Formula; Space group; System; Method; Result
Fe1 Na2 O6 Os1; #14; -; r²SCAN+U; incompressibility 129 GPa
beta-thallium triborate; -; -; r²SCAN+rVV10; formation energy from the elements -2.36 eV/atom
phosphonium bromide(221) surface; #129; -; r²SCAN+rVV10; specific surface energy 0.33 J/m2
thallium bismuth ditelluride; #166; start: HSE06; G₀W₀@HSE06 with spin-orbit coupling; "classification margin from one-shot GW 0.04 eV; E_inv (G0W0, negative for inverted bands) 0.04 eV; lasting inversion energy from one-shot GW 0.04 eV"
LiYVO4; Cmcm; species: O2; DFT (r2SCAN); "energy liberated on incorporation of O2 6.40 eV per molecule; O2 mass uptake (step 1) 3.8 %"
As1 Mn1 Ti6; #200; -; DFT (r2SCAN); incompressibility 106 GPa
ordered Bi2Te0.5S2.5; #160; -; r²SCAN+rVV10; magnetic moment 0.00 μ_B/atom
B4 Mn1 Re1; #187; -; DFT (r2SCAN); incompressibility 283 GPa
Li8Fe7CoAs8; P-4m2; -; DFT (r2SCAN); volume 15.6 Å³ per atom
Mn2 O3 S2 Y2; #119; -; DFT (r2SCAN); energy of the lowest non-altermagnetic order relative to the lowest altermagnetic order -4.2 meV per magnetic atom
Cr1 O5 V2; #9; -; r²SCAN+U; "largest local moment 2.43 μ_B; magnetization 0.86 T; ferromagnetic stabilization energy relative to the lowest competing magnetic order 5 meV per magnetic atom"
MnFe6In3GaTiO18; Pnn2; -; r²SCAN+U; signed distance to the hull of all other phases (positive above) 62 meV atom⁻¹
Be2 Ca1 P2; #164; -; DFT (r2SCAN); "mass density 2.49 g/cc; signed distance to the hull of all other phases (positive above) -120 meV atom⁻¹; cohesive energy of the solid 4.15 eV/atom"
NbNSe; Pmmn; -; r²SCAN+rVV10; magnetic moment 0.00 μ_B/atom
Co2RhZn2; I4/mmm; -; optB86b-vdW; "largest local moment 1.64 μ_B; magnetization 0.60 T; abs(P(EF)) 50 %; ferromagnetic stabilization energy relative to the lowest competing magnetic order 21 meV per magnetic atom"
Ge1 Mn1 O6 Te1; #163; -; HSE06+D3; magnetic moment 0.00 μ_B/atom